DFT results

| compound | space group | case | theory | remark | result |
|---|---|---|---|---|---|
| clean (0001) surface of ruthenium | - | surface Ru atom (bonded to 9 Ru, and to F of the adsorbate; level with the adsorbate-free surface's top heavy atom; one of 4 alike) beside intact adsorbed WF6, 0.99 nm⁻² coverage | r2SCAN on r2SCAN+rVV10 geometries | - | Ru Bader charge (ground state) 0.15 e; final-state Bader charge of Ru, including the core-hole charge -0.14 e; max–min spread in initial-state Ru 3d5/2 chemical shifts among like atoms 0.13 eV |
| an extra Ru atom in amorphous Al2SiO5 | - | charge -1, mean over cells' lowest sites | DFT (r2SCAN) | a learned potential made the glass | Bader charge on the Ru atom -0.46 e; total magnetisation 1 μB |
| lone ruthenium atom on a free-standing one-layer 1H-WSe₂ membrane with one vacant Se column (two Se atoms missing) | - | at its final position after adsorption | r2SCAN+rVV10 | - | Bader charge on the Ru atom -0.02 e; μ_Ru (Hirshfeld) 1.78 μB; total magnetisation 2 μB; closest Ru–W distance 2.58 Å |
| clean RuAl(110) | - | surface Ru atom (bonded to H, 6 Al and 4 Ru, and to C of the adsorbate; 0.1 Å above the adsorbate-free surface's top heavy atom; one of 2 alike) beside intact adsorbed Sn(NMe2)4, 1.00 nm⁻² coverage | r2SCAN on r2SCAN+rVV10 geometries | partly dissociated, with a bond stretched by over 18%; at best metastable, as a reacted form is lower | Ru Bader charge (ground state) -1.61 e; final-state Bader charge of Ru, including the core-hole charge -1.47 e |
| an extra Ru atom in amorphous Hf2Si2O5N2 | - | charge +2, mean over cells' lowest sites | DFT (r2SCAN) | a learned potential made the glass | Bader charge on the Ru atom 0.97 e; total magnetisation 1 μB |
| Ti₂CN | I4₁/amd, #141 | Ru substituting for N, alloy with an ordered atomic arrangement | DFT (r2SCAN) | - | Bader charge on Ru -0.94 e; magnetic moment on the Ru atom 0.0 μB; Ω_rel 15.8 Å3; nearest Ru–Ti separation 2.16 Å; nearest Ru–C separation 2.35 Å; nearest Ru–N separation 2.56 Å |
| an extra Ru atom in amorphous Al3O3N | - | charge +3, mean over cells' lowest sites | DFT (r2SCAN) | a learned potential made the glass | Bader charge on the Ru atom 1.21 e; total magnetisation 3 μB |
| Ir | Fm3̄m, #225 | Ru diffusing by the vacancy mechanism, replacing iridium, with an iridium-site vacancy as its partner | DFT (r2SCAN) | - | q_Bader(Ru) at the transition state 0.52 e; magnetic moment of Ru at the transition state 1.65 μB; defect relaxation volume in the saddle-point configuration -1.9 Å3; shortest Ru-Ir interatomic distance at the saddle point 2.47 Å |
| one Ru atom on free-standing monolayer 1H-MoSe2 with two Se vacancies, one in each face and as close as they can be | - | where it lands | r2SCAN+rVV10 | - | Bader charge on the Ru atom 0.02 e; μ_Ru (Hirshfeld) 1.83 μB; total magnetisation 2 μB; closest Ru–Mo distance 2.56 Å |
| Ru_i in amorphous Cu₅₀Ta₅₀ | - | starting positions at the largest voids, after relaxation, mean over sites | DFT (r2SCAN) | a learned potential made the glass | net Bader charge on Ru in the relaxed resting position -0.94 e; Bader volume of Ru at rest 17.7 Å3; Ru magmom, relaxed site 0.0 μB; separation of the ruthenium atom from its closest neighbor in the relaxed state 2.42 Å |
| an extra Ru atom in amorphous TiSi | - | relaxed from the largest voids, mean over sites | DFT (r2SCAN) | a learned potential made the glass | Bader charge of Ru at the transition state of the easiest hop -1.37 e; QTAIM atomic volume of Ru at the saddle point of the hop with the smallest migration barrier 20.3 Å3; Ru magnetic moment at the saddle point of the easiest hop 0.0 μB; d_NN(Ru) at the saddle point of the lowest-barrier hop 2.30 Å |
| amorphous Ru₄₆W₂₈N₂₆ with one W atom replaced by Ru | - | averaged over sites | DFT (r2SCAN) | a learned potential made the glass | Bader charge on the Ru atom 0.30 e; atoms-in-molecules (AIM) volume of Ru 14.1 Å3; local magnetic moment of Ru 0.0 μB; first-neighbour distance of the Ru atom 2.01 Å |